amorphous Al2O3 film on amorphous In3GaZn2O8, Al atom (bonded to 5 O at 1.74 to 2.06 Å; 3.5 Å from the defect's centre; 2.1 Å into the amorphous Al2O3 from the interface) at an O vacancy with added S (charge +4; 1.3 Å into the amorphous In3GaZn2O8 from the interface) in a stack / HSE06 ΔSCF (remark: atoms' shifts narrowly missed their lab check; one small model of the interface; includes a wider rearrangement of the stack; atoms move off their sites; the passivant doesn't stay bonded at the defect; the frozen core made Al's shifts 12% off in test molecules) / core-level Al 2p binding-energy shift (relative to the same atom without the defect): 1.30 eV